Computed values

TlUH2Br8 (No. 2)
functional: r²SCAN+rVV10
shear modulus μ: 3.8 GPa
E-modulus: 10.1 GPa
Poisson's ratio (μ): 0.34
mass per unit volume: 4.65 g/cm3
bulk modulus: 10.1 GPa
A^U: 7.6

Ba2TeSe3 (No. 71)
functional: r²SCAN+rVV10
shear modulus μ: 18.4 GPa
E-modulus: 48.0 GPa
Poisson's ratio (μ): 0.30
mass per unit volume: 5.33 g/cm3
bulk modulus: 37.9 GPa
A^U: 2.9

CaAu2O4 (No. 88)
functional: r²SCAN
shear modulus μ: 53.2 GPa
E-modulus: 138 GPa
Poisson's ratio (μ): 0.30
mass per unit volume: 9.09 g/cm3
bulk modulus: 113 GPa
A^U: 0.54

La2Cu2Ga (Immm)
functional: r²SCAN
shear modulus μ: 18.8 GPa
E-modulus: 51.3 GPa
Poisson's ratio (μ): 0.37
mass per unit volume: 7.18 g/cm3
bulk modulus: 62.7 GPa
A^U: 0.58

La3Mg2In4 (No. 12)
functional: r²SCAN
shear modulus μ: 34.6 GPa
E-modulus: 84.0 GPa
Poisson's ratio (μ): 0.21
mass per unit volume: 5.93 g/cm3
bulk modulus: 46.5 GPa
A^U: 0.76

La2Co3NiSi4 (No. 115)
functional: r²SCAN
shear modulus μ: 74.8 GPa
E-modulus: 184 GPa
Poisson's ratio (μ): 0.23
mass per unit volume: 6.39 g/cm3
bulk modulus: 114 GPa
A^U: 0.86

Zr3Pd2In3 (P-62m)
functional: r²SCAN
shear modulus μ: 45.8 GPa
E-modulus: 122 GPa
Poisson's ratio (μ): 0.33
mass per unit volume: 8.43 g/cm3
bulk modulus: 116 GPa
A^U: 0.84

In2CrS4 (Imma)
functional: r²SCAN
shear modulus μ: 24.0 GPa
E-modulus: 64.9 GPa
Poisson's ratio (μ): 0.35
mass per unit volume: 4.45 g/cm3
bulk modulus: 73.2 GPa
A^U: 1.4
lab value: In2CrS4 (spinel, Fd-3m): density 4.58 g/cm³ (X-ray density)